Calculated properties

Compound	Functional	Result
rhombohedral SnSb2Te4(0001)/cubic Si(110), fit 3	r2SCAN+rVV10	work of separation 0.908 J/m²; shortest distance across 2.59 Å; interface dipole -0.206 eV
tetragonal Nb3Si2(100)/δ-NbN(100)	r2SCAN+rVV10	work of separation 2.90 J/m²; shortest distance across 2.13 Å; contact potential 0.523 eV
I-42m Cu2WS4(001) on R3m MoS2(0001)	r2SCAN+rVV10	work of separation 0.286 J/m²; shortest distance across 3.40 Å; interface dipole -0.0642 eV
Fm-3m Ir2P(100) on Fd-3m HfMo2(100)	r2SCAN+rVV10	work of separation 5.59 J/m²; shortest distance across 2.52 Å; contact potential 1.52 eV